Calculated properties

compound & system & functional & remark & result \\
\hline
OH/NH-terminated β-Si₃N₄(0001) with 6.0 OH nm⁻² and 6.0 NH nm⁻² & O atom (bonded to C and Al; accepting 2 H bonds from O) of intact adsorbed AlMe2(OiPr), surface coverage 0.67 nm⁻² & r2SCAN+rVV10 & the surface is metastable, as it has a lower form & interatomic distance between bonded O and C atoms 1.45 Å; interatomic distance between bonded O and Al atoms 1.82 Å; length of the shortest hydrogen bond accepted from O (H to acceptor) 1.68 Å; Δz above the uppermost heavy atom of the adsorbate-free surface 1.4 Å \\
pristine Mo(110) & O atom (bonded to C and Hf, and to Mo of the surface; one of 3 alike) of intact adsorbed Hf(OiPr)4, surface coverage 0.65 nm⁻² & r2SCAN+rVV10 & - & interatomic distance between bonded O and C atoms 1.43 Å; interatomic distance between bonded O and Hf atoms 2.12 Å; r(O_ads–Mo_surf) 2.19 Å; Δz above the uppermost heavy atom of the adsorbate-free surface 2.3 Å \\